Ga vacancy (V_Ga) near the heterojunction of pseudomorphic Al0.5Ga0.5N with GaN(0001), interface 1: Ga-polar GaN(0001) against Al0.5Ga0.5N, site 6.2 Å into GaN with 4 N neighbours / HSE06 (remark: one site in one model; this method missed its lab check) / ε(-1/-2) − E_VBM, Al0.5Ga0.5N: 2.30 eV / distance below the Al0.5Ga0.5N CBM of the Fermi level at which charge states -1 and -2 have equal formation energy: 1.85 eV / ε(-2/-3) − E_VBM, GaN: 2.23 eV / distance below the GaN CBM of the Fermi level at which charge states -2 and -3 have equal formation energy: 0.98 eV / ε(-2/-3) − E_VBM, Al0.5Ga0.5N: 2.71 eV / distance below the Al0.5Ga0.5N CBM of the Fermi level at which charge states -2 and -3 have equal formation energy: 1.44 eV